Simulation summary

C8H8N6NiS2 (P21/c, monoclinic) was studied in r2SCAN+rVV10, where its net magnetization equals 0.085 T. MgO20Ti11 (Pm, monoclinic) was studied in r2SCAN+U, where its net magnetization equals 0.031 T. Within r2SCAN, Se3V2 (P1, triclinic) is found to have a net magnetization of 0.44 T. Within r2SCAN, HfCrSi (P-62m) is found to have a net magnetization of 0.46 T and a spin polarization P at the Fermi energy of -6 %. CrH6Yb2 (Fm-3m, cubic) was studied in r2SCAN, where its net magnetization equals 0.27 T and its spin polarization P at the Fermi energy equals -100 %. Within r2SCAN+U+rVV10, F4V (Pbam, orthorhombic) is found to have a net magnetization of 0.19 T. Al2Pd2Ti3 (R-3m, rhombohedral) was studied in r2SCAN, where its net magnetization equals 0.42 T and its spin polarization P at the Fermi energy equals 17 %. BFe2GaO5 (Pbam, orthorhombic) was studied in r2SCAN+U, where its net magnetization equals 0.53 T. Within r2SCAN, CuIrNi6 (P4/mmm, tetragonal) is found to have a net magnetization of 0.66 T and a spin polarization P at the Fermi energy of -56 %. BaFe4LuO7 (P21, monoclinic) was studied in r2SCAN+U, where its net magnetization equals 0.066 T. Within r2SCAN+rVV10, KTl2ReCl8 (P2/m) is found to have a net magnetization of 0.068 T and a spin polarization P at the Fermi energy of 100 %. Within r2SCAN, CaIrO6Rb2 (Fm-3m, cubic) is found to have a net magnetization of 0.068 T and a spin polarization P at the Fermi energy of 68 %. Cl6MgTiTl (Cc, monoclinic) was studied in r2SCAN+U+rVV10, where its net magnetization equals 0.047 T. BaCaNiSr2 (P4/mmm, tetragonal) was studied in r2SCAN, where its net magnetization equals 0.025 T and its spin polarization P at the Fermi energy equals -47 %. eta-CFe3W3 was studied in r2SCAN, where its net magnetization equals 1.02 T and its spin polarization P at the Fermi energy equals 6 %. Within r2SCAN+U, Cu3F12LaLi4 (Im-3, cubic) is found to have a net magnetization of 0.11 T and a spin polarization P at the Fermi energy of -100 %.